DFT results

compound	space group	theory	result
BiVSbO6	C2/c	r²SCAN+U	elastic constant (C44) 70.5 GPa; elastic constant (C55) 72.4 GPa; elastic constant (C66) 83.1 GPa; elastic constant (C15) -25.3 GPa; elastic constant (C25) 25.6 GPa; elastic constant (C35) 4.8 GPa
C13H9BCl3N	#2	r²SCAN+rVV10	elastic constant (C45) 1.5 GPa; elastic constant (C46) -1.9 GPa; elastic constant (C56) 0.0 GPa
CaV2P3O12	#5	r²SCAN+U	elastic constant (C11) 221 GPa; elastic constant (C12) 104 GPa; elastic constant (C13) 98.6 GPa; elastic constant (C22) 221 GPa; elastic constant (C23) 98.9 GPa; elastic constant (C33) 214 GPa
RhCaSr2O6	#14	r2SCAN	elastic constant (C46) 5.3 GPa
Al3ZnY3	#12	r2SCAN	elastic constant (C46) 0.8 GPa
τ-Ni21Ta2B6	-	r2SCAN	elastic constant (C11) 393 GPa; elastic constant (C12) 197 GPa; elastic constant (C44) 103 GPa
Rh2SnBi	Pmc21	r2SCAN	elastic constant (C44) 77.8 GPa; elastic constant (C55) 87.4 GPa; elastic constant (C66) 51.1 GPa
MnSiF6 (manganese hexafluorosilicate)	#14	r²SCAN+U	elastic constant (C46) -5.5 GPa
Ga6Fe6Yb	#71	r2SCAN	elastic constant (C11) 256 GPa; elastic constant (C12) 48.0 GPa; elastic constant (C13) 78.5 GPa; elastic constant (C22) 256 GPa; elastic constant (C23) 42.2 GPa; elastic constant (C33) 267 GPa
ZnAg11Sr	#12	r2SCAN	elastic constant (C44) 42.4 GPa; elastic constant (C55) 20.0 GPa; elastic constant (C66) 19.5 GPa; elastic constant (C15) -1.5 GPa; elastic constant (C25) -3.9 GPa; elastic constant (C35) -2.2 GPa
Al12MnMg16	#8	r2SCAN	elastic constant (C11) 109 GPa; elastic constant (C12) 28.9 GPa; elastic constant (C13) 27.7 GPa; elastic constant (C22) 93.1 GPa; elastic constant (C23) 43.0 GPa; elastic constant (C33) 93.8 GPa
AuPtF6	#2	r2SCAN	elastic constant (C44) 18.6 GPa; elastic constant (C55) 18.0 GPa; elastic constant (C66) 12.7 GPa; elastic constant (C14) 8.3 GPa; elastic constant (C15) -2.9 GPa; elastic constant (C16) 2.3 GPa
LiPd2Tl	I4/mmm	r2SCAN	elastic constant (C11) 134 GPa; elastic constant (C12) 89.3 GPa; elastic constant (C13) 93.0 GPa; elastic constant (C33) 138 GPa; elastic constant (C44) 51.0 GPa; elastic constant (C66) 55.1 GPa
CrN (chromium mononitride)	#87	r2SCAN	elastic constant (C11) 162 GPa; elastic constant (C12) 70.6 GPa; elastic constant (C13) 54.5 GPa; elastic constant (C33) 120 GPa; elastic constant (C44) 54.0 GPa; elastic constant (C66) 10.3 GPa
Ti5WPd4	P4/mmm	r2SCAN	elastic constant (C11) 188 GPa; elastic constant (C12) 151 GPa; elastic constant (C13) 153 GPa; elastic constant (C33) 181 GPa; elastic constant (C44) 60.2 GPa; elastic constant (C66) 52.3 GPa
Ti4GeSi7	#2	r2SCAN	elastic constant (C24) -20.4 GPa; elastic constant (C25) 0.1 GPa; elastic constant (C26) 0.0 GPa; elastic constant (C34) -0.6 GPa; elastic constant (C35) 0.0 GPa; elastic constant (C36) -0.1 GPa
MnMgY2O6	#12	r²SCAN+U	elastic constant (C46) -2.2 GPa
HgNdCsSe3	#63	r²SCAN+rVV10	elastic constant (C11) 60.5 GPa; elastic constant (C12) 16.6 GPa; elastic constant (C13) 11.2 GPa; elastic constant (C22) 32.8 GPa; elastic constant (C23) 11.2 GPa; elastic constant (C33) 78.8 GPa
Y8Ni2S	C2/m	r2SCAN	elastic constant (C44) 35.4 GPa; elastic constant (C55) 22.0 GPa; elastic constant (C66) 24.7 GPa; elastic constant (C15) -2.6 GPa; elastic constant (C25) -4.1 GPa; elastic constant (C35) 2.1 GPa
CrOF	#14	r²SCAN+U	elastic constant (C11) 267 GPa; elastic constant (C12) 117 GPa; elastic constant (C13) 109 GPa; elastic constant (C22) 206 GPa; elastic constant (C23) 140 GPa; elastic constant (C33) 278 GPa
C11H9F2NO3	#4	r²SCAN+rVV10	elastic constant (C44) 9.7 GPa; elastic constant (C55) 6.2 GPa; elastic constant (C66) 6.3 GPa; elastic constant (C15) -4.4 GPa; elastic constant (C25) 0.8 GPa; elastic constant (C35) -2.3 GPa
Sn2Pt2NbLa	#31	r2SCAN	elastic constant (C11) 196 GPa; elastic constant (C12) 82.5 GPa; elastic constant (C13) 82.1 GPa; elastic constant (C22) 157 GPa; elastic constant (C23) 74.2 GPa; elastic constant (C33) 190 GPa
(C2H6OS)(CH2Cl2)	P-1	r²SCAN+rVV10	elastic constant (C44) 4.2 GPa; elastic constant (C55) 7.9 GPa; elastic constant (C66) 5.8 GPa; elastic constant (C14) 1.2 GPa; elastic constant (C15) 0.8 GPa; elastic constant (C16) 0.1 GPa
ScVIr2Sb2	Pmn21	r2SCAN	elastic constant (C44) 72.5 GPa; elastic constant (C55) 68.7 GPa; elastic constant (C66) 58.1 GPa